{"formula": "CdSn2O3 (cadmium tin oxide)", "sg": "P4mm", "xc": "rev-vdW-DF2", "remark": "doubtful: the gap is so narrow that the bands may be inverted", "electron band mass [m₀]": 0.69}
{"formula": "SiSb4Te7", "sg": "P-3m1", "case": "+2.4% (0001) biaxial strain", "xc": "DFT-LDA", "remark": "doubtful: the gap is so narrow that the bands may be crossed or inverted", "calculated lowest direct band-gap energy E_dir [eV]": 0.088}